Computed values

According to r2SCAN, an In atom (with a share of the trapped electrons; neighbours O at 2.10, 2.17 and 2.22 Å; nearest metal Ga at 2.57 Å; 5.11 Å from the defect) at an O vacancy holding one H (charge -1; as H on metal; the missing O was bonded to 1 In, 1 Ga and 2 Zn; nearest metals Zn at 1.9 Å, Zn at 2.1 Å, In at 2.7 Å, Ga at 2.7 Å and Zn at 3.1 Å) in amorphous InGaZnO4 (a-InGaZnO4) (remark: not checked against measurements; a learned potential made the glass; metals trap two of the electrons, and in HSE06 such forms are almost never as stable as charge +1; without the cell's charged background, about 0.2 eV higher per unit of positive charge; with the core hole its sign may differ) has a ΔEB(In 1s, initial state) with respect to the pristine-film In average of -0.06 eV and an initial-state In 1s core-level binding energy shift relative to the same atom in the defect-free structure of -0.48 eV.